DFT results

MgSi2 (R-3m) | DFT (PBEsol) | N(E) within ~0.2 eV of EF 0.269 states/eV per atom | Fermi velocity averaged over the Fermi surface 8.054 10⁵ m/s | direction-averaged Drude plasma frequency 5.200 eV | bare in-plane plasma frequency ωp,ab 4.346 eV | c-axis Drude plasma frequency 6.584 eV | (ρλ)_avg over directions 15.88 10⁻¹⁶ Ω m²
Zr3N2 (R-3c) | GAM | N(E) within ~0.2 eV of EF 0.429 states/eV per atom
PtAu5 (C2/m), at 12 GPa | BEEF-vdW | N(E) within ~0.2 eV of EF 0.347 states/eV per atom
Si2CGe (P3m1), (0001) biaxial strain, ε∥ = +2.4%, ε⊥ = 0 | HSEsol+SOC | N(E) within ~0.2 eV of EF 0.113 states/eV per atom
hexagonal diamond Sn (P63/mmc), -1.5% biaxial strain in the (0001) plane, other dimensions held | r2SCAN meta-GGA | N(E) within ~0.2 eV of EF 0.024 states/eV per atom | strain energy 5.482 meV atom⁻¹ | half-trace of the in-plane stress tensor (compression negative) -1.736 GPa
D03 triiron aluminide, (001) plane strained biaxially by +2% | r2SCAN meta-GGA | N(E) within ~0.2 eV of EF 0.577 states/eV per atom | Fermi velocity averaged over the Fermi surface 4.292 10⁵ m/s | degree of spin polarisation around EF -40.99 % | highest spin moment of any atom 2.636 Bohr magnetons | strain energy -12.97 meV atom⁻¹ | half-trace of the in-plane stress tensor (compression negative) -2.660 GPa [observed: unstrained Fe3Al (Fm-3m): ordered moment 2.2 μB (for Fe, Fe site with eight Fe neighbours)]
PdGa2 (I4/mcm) | HSE06 hybrid DFT | N(E) within ~0.2 eV of EF 0.324 states/eV per atom
HfRu2B2 (I4/mmm), P = 12 GPa | r²SCAN-L | N(E) within ~0.2 eV of EF 0.594 states/eV per atom
PdPtCl6 (R-3) | r²SCAN+rVV10+SOC | N(E) within ~0.2 eV of EF 0.872 states/eV per atom
InGa2Sn (Fm-3m) | DFT (PBEsol) (remark: doubtful) | N(E) within ~0.2 eV of EF 0.384 states/eV per atom
CaLuNi2As2 (P-3m1) | DFT (PBEsol) | N(E) within ~0.2 eV of EF 0.505 states/eV per atom | modulus of rigidity (Hill average) 47.32 GPa | E_Hill 122.3 GPa | second-order elastic constant C11 203.7 GPa | second-order elastic constant C12 106.3 GPa | second-order elastic constant C13 53.91 GPa
ZrTiCu (P4/nmm) | DFT (PBEsol) | N(E) within ~0.2 eV of EF 0.675 states/eV per atom | modulus of rigidity (Hill average) 45.99 GPa | E_Hill 122.9 GPa | second-order elastic constant C11 181.6 GPa | second-order elastic constant C12 74.43 GPa | second-order elastic constant C13 112.6 GPa
NiAl5 (C2/m) | r2SCAN meta-GGA | N(E) within ~0.2 eV of EF 0.365 states/eV per atom | direction-averaged Drude plasma frequency 7.528 eV | (ρλ)_avg over directions 8.969 10⁻¹⁶ Ω m²
Cu7P (Fm-3m) | HSE06 hybrid DFT | N(E) within ~0.2 eV of EF 0.189 states/eV per atom
vanadium diantimonide (I4/mcm) | HSEsol | N(E) within ~0.2 eV of EF 0.445 states/eV per atom
Hf2BSe (R3m) | DFT (PBEsol) | N(E) within ~0.2 eV of EF 0.416 states/eV per atom | Fermi velocity averaged over the Fermi surface 4.315 10⁵ m/s | modulus of rigidity (Hill average) 104.2 GPa | E_Hill 252.8 GPa | second-order elastic constant C11 268.0 GPa | second-order elastic constant C12 78.47 GPa
NbPt2 (Immm), (001) plane strained biaxially by +1.6% | SOGGA11 | N(E) within ~0.2 eV of EF 0.583 states/eV per atom | Fermi velocity averaged over the Fermi surface 5.948 10⁵ m/s | strain energy 10.80 meV atom⁻¹ | half-trace of the in-plane stress tensor (compression negative) 7.014 GPa
Au5Tl (Cmmm) | DFT (PBEsol) | N(E) within ~0.2 eV of EF 0.303 states/eV per atom | modulus of rigidity (Hill average) 15.21 GPa | E_Hill 44.00 GPa | Poisson's ratio (Hill) 0.446 | polycrystalline longitudinal sound velocity 2.934 km/s | S-wave velocity of the polycrystalline material 0.915 km/s
Na3ZnF6 (R3) | HSE06 hybrid DFT (remark: doubtful: the average over energy may be far from the value at the Fermi level itself, and can even change the other way) | N(E) within ~0.2 eV of EF 0.920 states/eV per atom
CaYCu2Ga4 (Amm2) | HISS | N(E) within ~0.2 eV of EF 0.230 states/eV per atom
Y3MoRu4 (P4/mmm) | HSEsol | N(E) within ~0.2 eV of EF 0.375 states/eV per atom
HgAt (F-43m), on the lattice of AgAt | r2SCAN meta-GGA | N(E) within ~0.2 eV of EF 0.576 states/eV per atom | Fermi velocity averaged over the Fermi surface 5.089 10⁵ m/s
La4SnSe3 (I4/mmm), +1.6% strain applied along the [100] axis | r2SCAN meta-GGA | N(E) within ~0.2 eV of EF 0.445 states/eV per atom | strain energy 3.448 meV atom⁻¹ | axial stress under uniaxial loading (tensile positive) 2.175 GPa
Rb2NaBaF6 (Fm-3m) | AM05 (remark: doubtful: the average over energy may be far from the value at the Fermi level itself, and can even change the other way) | N(E) within ~0.2 eV of EF 1.318 states/eV per atom
ZnAu3 (Pm-3m) | HSE06 hybrid DFT | N(E) within ~0.2 eV of EF 0.252 states/eV per atom | Fermi velocity averaged over the Fermi surface 13.02 10⁵ m/s | modulus of rigidity (Hill average) 24.23 GPa | E_Hill 68.67 GPa | second-order elastic constant C11 155.6 GPa | second-order elastic constant C12 128.9 GPa
HfTa3CN3 (Pm-3m) | HSEsol | N(E) within ~0.2 eV of EF 0.320 states/eV per atom
TiTaGe (Pmmn) | r2SCAN meta-GGA | N(E) within ~0.2 eV of EF 0.617 states/eV per atom
VPt (P4/mmm), -2% uniaxial strain along [001] | DFT (PBEsol) | N(E) within ~0.2 eV of EF 0.734 states/eV per atom | Fermi velocity averaged over the Fermi surface 4.272 10⁵ m/s | strain energy 7.227 meV atom⁻¹ | axial stress under uniaxial loading (tensile positive) -7.647 GPa
TaZrC2 (R3m), in the unit cell of TaNbC2 | BEEF-vdW | N(E) within ~0.2 eV of EF 0.443 states/eV per atom | Fermi velocity averaged over the Fermi surface 3.759 10⁵ m/s
ZnRh2Ga (Fm-3m) | AM05 | N(E) within ~0.2 eV of EF 0.276 states/eV per atom | Fermi velocity averaged over the Fermi surface 7.668 10⁵ m/s
Sn3Ge2C (I-4m2), +1% uniaxial strain along [001] | OFR2 | N(E) within ~0.2 eV of EF 0.140 states/eV per atom
LuZrCu2Ga2 (P-6m2) | HSE06 hybrid DFT | N(E) within ~0.2 eV of EF 0.579 states/eV per atom